{"formula": "adsorbed Al(CH3)3I on Cu(111)", "xc": "rev-vdW-DF2", "remark": "an adsorbate has partly split", "shortest interfacial I–Cu bond, adsorbate I to surface Cu [Å]": 2.72, "largest Al-C bond length inside the adsorbate [Å]": 1.98, "Al-I bond length of the adsorbed species [Å]": 3.10}